DFT results

HSE predicts that Re on Zr's site in HfZrO4 [P-1] (an ordered alloy) has a distance between Re and its nearest neighbor O in the 0 charge state of 1.96 Å, an off-centre displacement of the Re atom at charge 0 of 0.24 Å, a distance between Re and its nearest neighbor O in the -1 charge state of 2.00 Å, an off-centre displacement of the Re atom at charge -1 of 0.36 Å, a distance between Re and its nearest neighbor O in the -2 charge state of 2.01 Å and an off-centre displacement of the Re atom at charge -2 of 0.42 Å.